First-principles data

Formula  Symmetry  Functional  Remark  Highest zone-center phonon frequency [cm-1]
Pd3Ba2  Immm  MACE-MPA-0 (machine-learned potential)  without LO-TO splitting  136